Simulation summary

Li$_2$B$_2$Se$_5$ [Cmme, no. 67] by r2SCAN meta-GGA => net spin moment 0.00 μ_B/atom
half-Heusler NiScSb by r2SCAN meta-GGA => clamped-ion dielectric permittivity ε(∞) 16.63, frequency of the lowest-lying optic mode at the zone centre 200 1/cm, highest phonon frequency at Γ with the non-analytical term correction 265 1/cm
Al$_4$CrO$_{10}$H$_5$ [Cm, no. 8] by r2SCAN+rVV10, at 0 K, by one route => spontaneous polarization P$_s$ 37.3 μC cm⁻²
K$_4$H$_4$O [Amm2, no. 38] by the Bethe-Salpeter equation (on r2SCAN's bands) => BSE-calculated electron–hole binding energy of the lowest-lying spin-singlet exciton 0.955 eV, E(first bright exciton) − E(S$_1$) 0.000 meV, first bright exciton's total oscillator strength 1.56 per nm³, oscillator strength of the first bright exciton along its strongest polarization direction 4.7 per nm³, singlet–triplet energy gap ΔE$_{ST}$ 458.6 meV
Sc$_4$Ag$_3$NaS$_8$ [P$\bar{3}$m1, no. 164] by r2SCAN+rVV10 (remark: without LO-TO splitting) => maximum zone-center phonon frequency (no LO-TO splitting) 340 1/cm
Li2CeI2Cl4 [C2/m] by r2SCAN+rVV10 => cell volume per atom 29.2 Å³/atom
C1 Re3 U1 [Pm-3m, No. 221] by r2SCAN, from the optical spectrum => Drude plasma energy ħω_p 4.44 eV
ArAs$_2$ [P6$_3$/mmc, no. 194] by r2SCAN meta-GGA => high-frequency dielectric constant ε$_∞$ (r2SCAN) 5.82
RbGeF$_3$ [P2$_1$/m, no. 11] by HSE06 hybrid DFT => theoretical band gap 4.61 eV
thorium monoselenide [Fm$\bar{3}$m, no. 225] by r2SCAN+rVV10, for the best-conducting or the mean polarisation => lowest plasmon energy for the most conductive or the average polarisation 2.71 eV
InLiCs$_2$F$_6$ [Fm$\bar{3}$m, no. 225] by HSE06 hybrid DFT => net spin moment 0.00 μ_B/atom
LaBa$_2$SbO$_6$ [R$\bar{3}$, no. 148] by HSE06 hybrid DFT => theoretical smallest direct gap 5.93 eV
Cd$_3$HgP$_2$I$_2$ [P2$_1$, no. 4] by r2SCAN, at 0 K, by one route => spontaneous polarization P$_s$ 5.4 μC cm⁻²
LuScB$_2$O$_6$ [P2$_1$/c, no. 14] by DD-r2SCANH with spin-orbit coupling => theoretical band gap 7.99 eV
TaNbSe2Cl2 [Pmn21] by optB86b-vdW => formation enthalpy -1.14 eV/atom
half-Heusler BiCoZr by r2SCAN+rVV10 => effective mass of electrons 1.37 mₑ
Li$_2$GeN$_2$ [I$\bar{4}$2d, no. 122] by HSE06 hybrid DFT => theoretical band gap 4.41 eV
Ti$_2$ZnCaO$_6$ [P4$_2$/nmc, no. 137] by r2SCAN meta-GGA => cell volume per atom 10.5 Å³/atom
ZnNa$_6$O$_4$ [P6$_3$mc, no. 186] by r2SCAN meta-GGA => cell volume per atom 12.9 Å³/atom
Hf$_3$GeO$_8$ [P2, no. 3] by r2SCAN meta-GGA => cell volume per atom 11.4 Å³/atom
Ca2La2Sb3 [I213] by a learned potential, Reuss's bound at 300 K, on a structure that the potential relaxed and DFT didn't => MLFF Reuss bound on the bulk modulus at room temperature 49.5 GPa
PbI2 [Pnma] by r2SCAN, of the electrons alone => Δn 0.237, refractive index n 2.618; vs experiment: PbI2 (P-3m1): refractive index 2.7
Ba$_3$NaSiSb [Pmn2$_1$, no. 31] by r2SCAN+rVV10 with independent particles and G0W0's gap => ε$_∞$ (IPA) 11.67, spread in the absorption edge across light polarizations 0.57 eV, photovoltaic efficiency limit for an absorber thickness of 500 nm 20.3 %, α at λ = 1064 nm 2.57 per μm
Sn2Sb12P7 [P-3] by r2SCAN, from the optical spectrum => Drude plasma energy ħω_p 2.97 eV